DFT results

DFT (PBE) predicts that ZrPdNi2Si4 (Pm) (remark: doubtful: it includes the strain energy of another functional's geometry) has a formation energy of -0.46 eV atom⁻¹.
DFT-LDA gives a 2D sheet of trigonal ordered InSe0.5S0.5 (P-3m1) (1-layer-thick film) a formation energy of -0.52 eV atom⁻¹.
DFT (PBEsol) predicts that ZrO2 (Pca21) has a formation energy of -3.53 eV atom⁻¹. As measured, ZrO2 (monoclinic, P21/c) has a formation enthalpy of -261.5 kcal/mol (298 K).
PET-OMat-S (machine-learned potential) predicts that monoclinic SnPt3S2Se6 (P2/m) (remark: doubtful: it includes the strain energy of another functional's geometry) has a formation energy of -0.35 eV atom⁻¹.
DFT (PBE) predicts that MgAg (R-3m) (remark: doubtful: it includes the strain energy of another functional's geometry) has a formation energy of -0.08 eV atom⁻¹. In the lab, MgAg (Pm-3m) shows a formation enthalpy of -37 kJ/mol.
DFT-LDA gives VSnS4 (C2/m) (remark: doubtful: it includes the strain energy of another functional's geometry) a formation energy of -0.67 eV atom⁻¹.
RPBE+D3 predicts that tetragonal LuAP (LuAlO3) (I4/mcm) (remark: doubtful: it includes the strain energy of another functional's geometry) has a formation energy of -3.07 eV atom⁻¹.
SevenNet-0 (machine-learned potential) gives Pt6SiGe2 (P-6) a formation energy of -0.44 eV atom⁻¹.
DFT (PBE) gives orthorhombic Pt5NiSi3 (Amm2) (remark: doubtful: it includes the strain energy of another functional's geometry) a formation energy of -0.57 eV atom⁻¹.
optB88-vdW gives monoclinic Sc3Al2InN6 (C2/m) (remark: doubtful: it includes the strain energy of another functional's geometry) a formation energy of -1.44 eV atom⁻¹.
DFT (PBEsol) gives monoclinic TiIrSi2 (P2_1/m) a formation energy of -0.69 eV atom⁻¹.
DFT (PBE) gives rhombohedral cobalt(III) fluoride (CoF3) (R-3c) (remark: not the ground state) a formation energy of -1.72 eV atom⁻¹. Experimentally, it has a formation enthalpy of -790 kJ/mol, or -2.05 eV/atom (298 K).
DFT (PBEsol) predicts that Ni2GeSi (Pmn21) has a formation energy of -0.47 eV atom⁻¹.
DFT (PBEsol) gives MoNi4 (I4/m) a formation energy of -0.10 eV atom⁻¹.
DFT-LDA predicts that alpha-quartz silicon dioxide (remark: doubtful: it includes the strain energy of another functional's geometry) has a formation energy of -3.03 eV atom⁻¹. Experiment gives it a formation enthalpy of -910.86 kJ/mol (trigonal, 298 K).
DFT (PBE) predicts that triclinic ordered PdSeTe0.75S0.25 (P1) has a formation energy of -0.24 eV atom⁻¹.
PET-OMat-S (machine-learned potential) predicts that beta1-NiZn (P4/mmm) has a formation energy of -0.25 eV atom⁻¹.
DFT (PBE) gives rutile TiO2 (P42/mnm) (remark: doubtful: it includes the strain energy of another functional's geometry) a formation energy of -2.99 eV atom⁻¹. As measured, TiO2 (P42/mnm) has a formation enthalpy of -225.7 kcal/mol (rutile).
PET-OMat-S (machine-learned potential) predicts that orthorhombic ordered Ga0.4Al0.6Sb (Imm2) has a formation energy of -0.14 eV atom⁻¹.
PET-MAD-S 1.6 (machine-learned potential) gives Bi4SeTe5 (Pm) (remark: doubtful: it includes the strain energy of another functional's geometry) a formation energy of -0.28 eV atom⁻¹.
DFT (PBE) predicts that tetragonal TiNbCN (I-4m2) (remark: doubtful: it includes the strain energy of another functional's geometry) has a formation energy of -1.10 eV atom⁻¹.
DFT (PBEsol) gives rhombohedral Mg2LaTaO6 (R-3) a formation energy of -2.99 eV atom⁻¹.
SevenNet-0 (machine-learned potential) predicts that orthorhombic MoCr2Ge6 (C222) has a formation energy of -0.07 eV atom⁻¹.
r2SCAN meta-GGA gives orthorhombic Ni3Sn2 (Pnma) (remark: doubtful: it includes the strain energy of another functional's geometry) a formation energy of -0.22 eV atom⁻¹. In the lab, Ni3Sn2 (phase not stated) shows a formation enthalpy of -155 kJ/mol, or -0.321 eV/atom (293 K).
DFT-LDA gives Ni3Ru5Ge2Si2 (Pm) (remark: doubtful: it includes the strain energy of another functional's geometry) a formation energy of -0.30 eV atom⁻¹.
DFT-LDA gives a 2D sheet of rhombohedral Pt3Se4S2 (R3) (1-layer-thick film) a formation energy of -0.37 eV atom⁻¹.
r2SCAN meta-GGA predicts that orthorhombic ordered AlP0.4As0.4Sb0.2 (Imm2) has a formation energy of -0.56 eV atom⁻¹.
DFT-LDA gives tetragonal ordered Sn0.25Si0.25Ge0.5 (I-42d) (remark: doubtful: it includes the strain energy of another functional's geometry) a formation energy of 0.04 eV atom⁻¹.
PET-OMat-S+D3(BJ) (machine-learned potential) gives hexagonal ordered Sr3Al0.5In0.5N3 (P-6) a formation energy of -0.77 eV atom⁻¹.
WC predicts that trigonal Ru3Ti2Al (P-3m1) (remark: doubtful: it includes the strain energy of another functional's geometry) has a formation energy of -0.78 eV atom⁻¹.
revPBE predicts that palladosilicide (palladium silicide) (remark: doubtful: it includes the strain energy of another functional's geometry) has a formation energy of -0.63 eV atom⁻¹. Experiment gives Pd2Si (P-62m) a formation enthalpy of -240 kJ/mol (298 K).
SevenNet-0 (machine-learned potential) predicts that rutile hafnia has a formation energy of -3.57 eV atom⁻¹. Experiment gives HfO2 (monoclinic, P21/c) a formation enthalpy of -1144.7 kJ/mol (298 K).